Calculated properties

Task: estimate the r2SCAN result for the Mo2W3Si10(001) surface (C2/m, #12) (14.8 Å film) (remark: doubtful: it includes the strain energy of another functional's geometry).
Answer: γ_surf 2.28 J m⁻²

Task: estimate the HSE06@PBE result for the AlGaInN3(001) surface (P21, #4) (9.8 Å film).
Answer: electron affinity χ 4.16 eV

Task: estimate the r2SCAN+D3(BJ)-ATM result for the ZnHg2S2Se(11-20) surface (P3m1, #156) (8.3 Å film).
Answer: theoretical band gap 1.26 eV

Q: What does PBEsol give for the Ti3ZrN4(010) surface (C2/m, #12) (6.1 Å film)?
A: The average distance from each atom to its closest neighbor is 2.007 Å, the distance between the top and bottom atomic planes of the slab is 4.572 Å and the minimum atomic pair distance r_min is 1.923 Å.

Q: What does PBE give for the TaNbC(11-20) surface (P3m1, #156) (4.7 Å film)?
A: The average distance from each atom to its closest neighbor is 2.105 Å, the distance between the top and bottom atomic planes of the slab is 2.998 Å and the minimum atomic pair distance r_min is 2.071 Å.

Q: What does PBE give for the TiZrSr2O6(100) surface (I4/m, #87) (8.4 Å film)?
A: The electron affinity χ is 2.98 eV.

Task: estimate the SevenNet-l3i5+D3(BJ) (machine-learned potential) result for the neutral In vacancy (VIn) in InCu2AlO4 (P-3m1, #164) (32-atom cell, from the pure elements).
Answer: formation enthalpy 5.26 eV

Task: estimate the HSE06@PBE result for the (11-20) surface of aluminum oxide (Al2O3) (R3m, #160) (4.5 Å film).
Answer: theoretical minimum direct band gap 4.902 eV
As measured, bulk Al2O3 (α, R-3c) has a band gap of 8.7 eV (single crystal).